Calculated properties

When Si2H6 adsorbed on Si-terminated tetragonal MoSi2(112) precovered with 1.8 C6H6 per nm² (1.65 nm² cell) is calculated with rev-vdW-DF2, the Si-H bond length within the adsorbate is 1.50 Å and the Si-Si bond length within the adsorbate is 2.35 Å. When Si2H6 adsorbed on the PF3-precovered Si-terminated NiSi2(111) surface (1.7 PF3/nm²) (1.15 nm² of surface per periodic cell) is calculated with rev-vdW-DF2, the Si-H bond length within the adsorbate is 1.50 Å and the Si-Si bond length within the adsorbate is 2.35 Å. We ran rev-vdW-DF2 on SiH3Cl adsorbed on Si-terminated MnP-type RhSi(011) (axes b < a < c) precovered with 4.4 PF3 per nm² (1.58 nm² of surface per periodic cell) (remark: an adsorbed state may be short-lived) and found that its Si-H bond length within the adsorbate is 1.49 Å and its Si-Cl bond length within the adsorbate is 2.08 Å.